DFT (PBE) predicts that CuGaSeS (P-4) ((2+2) SL) has a bulk modulus of 67 GPa.